First-principles data

With vdW-DF-C09, we obtain for Cu substituting for Ni (next to 8 Al, 4 Ir, 1 Ni and 1 Pt) in IrPtNi2Al4 (space group Cm) (1 in 8) a density of electronic states g(E) within roughly 0.4 eV on either side of the Fermi level of 0.414 states/eV per atom.

Calculations on substitutional Hg on the Au site (Hg_Au) in intermetallic AuAg3 (space group I4/mmm) (substitution level 1/8) with DFT (PBEsol) yield a density of electronic states g(E) within roughly 0.4 eV on either side of the Fermi level of 0.268 states/eV per atom.

Calculations on the neutral Zr vacancy (V_Zr) in intermetallic ZrRuAl (space group P31m) (27 atoms/cell) with rev-vdW-DF2 yield a density of electronic states g(E) within roughly 0.4 eV on either side of the Fermi level of 0.655 states/eV per atom.

Calculations on the neutral Cu vacancy (V_Cu) (site 2 of 2) in intermetallic YCuAl2 (space group C2/m) (36 atoms/cell) with HSE06 hybrid DFT yield a density of electronic states g(E) within roughly 0.4 eV on either side of the Fermi level of 0.443 states/eV per atom.